With HSE06, we obtain for Sr2RhO5 [Pna21] a calculated band gap of 1.58 eV.

With r2SCAN, we obtain for BaMnTaN<sub>3</sub> [P2<sub>1</sub>/c] a calculated band gap of 1.77 eV.

Calculations on hexagonal Rb<sub>2</sub>GeF<sub>6</sub> [P6<sub>3</sub>mc] with r2SCAN yield a calculated band gap of 7.29 eV.

With HSE06, we obtain for Ba<sub>3</sub>Sr<sub>4</sub>La<sub>3</sub>Gd<sub>3</sub>NiTe<sub>12</sub> [P1] a calculated band gap of 0.00 eV.

With r2SCAN, we obtain for Sr2TaP2 [Pmc21] a calculated band gap of 0.00 eV.

With r2SCAN, we obtain for tetragonal tungsten bronze Ba<sub>3</sub>Nb<sub>5</sub>O<sub>15</sub> a calculated band gap of 0.00 eV.

Calculations on K3Mg4Ga4(NO)F24·H2O [P1] (start: HSE06) with GW (G0W0@HSE06) yield a calculated band gap of 7.42 eV.

Experimentally, TiB2 (P6/mmm) has a band gap of 0 eV (a metal, no gap). With r2SCAN, we obtain for TiB<sub>2</sub> [I4<sub>1</sub>/amd] a calculated band gap of 0.00 eV.

Calculations on RaTl<sub>2</sub>GePo<sub>4</sub> [P-42<sub>1</sub>c] with HSE06 yield a calculated band gap of 0.45 eV.

Calculations on Ca<sub>3</sub>MoO<sub>5</sub> [Cmcm] with r2SCAN+U yield a calculated band gap of 0.46 eV.

Calculations on CaCrO<sub>2</sub> [P4/mmm] with r2SCAN+U yield a calculated band gap of 1.24 eV.

With HSE06, we obtain for Si3O4N2H2 [C2/c] a calculated band gap of 6.62 eV.

With r2SCAN+rVV10, we obtain for SnTeO<sub>4</sub> [Cmcm] a calculated band gap of 2.14 eV.

Calculations on Mn<sub>2</sub>SiTe<sub>4</sub> [Pccm] with r2SCANh yield a calculated band gap of 1.76 eV.

Calculations on ordered Sr<sub>0.25</sub>Ca<sub>0.75</sub>CrO<sub>2</sub> [P4/mmm] with r2SCAN+U yield a calculated band gap of 1.08 eV.

Calculations on Ga<sub>2</sub>RuO<sub>5</sub> [C2/c] with r2SCAN yield a calculated band gap of 0.50 eV.

Calculations on Y2CoVN4 [P21] with r2SCAN yield a calculated band gap of 0.20 eV.

With GW (G0W0@r2SCAN), we obtain for Al<sub>17</sub>O<sub>21</sub>N<sub>3</sub> [P1] a calculated band gap of 7.27 eV.

With r2SCAN, we obtain for Fe<sub>2</sub>SiO<sub>4</sub> [C2/m] a calculated band gap of 1.02 eV.

With r2SCAN+U, we obtain for Ni<sub>3</sub>ZrO<sub>5</sub> [P3] a calculated band gap of 3.40 eV.

With HSE06, we obtain for ordered Cs<sub>1.5</sub>Rb<sub>0.5</sub>PbSn [C2] a calculated band gap of 1.10 eV.

With r2SCAN, we obtain for Cs<sub>4</sub>CdSbAs [R3m] a calculated band gap of 0.95 eV.

With HSE06, we obtain for BaMnRuH6 [Cc] a calculated band gap of 2.46 eV.

Calculations on TiGe<sub>5</sub> [C2/m] with r2SCAN yield a calculated band gap of 0.00 eV.